DFT results

Formula & Symmetry & Functional & Magnetic moment [Bohr magnetons per atom] \\
\hline
GaCo₂Sc₄Ge & P4/mmm, no. 123 & r²SCAN & 0.28 \\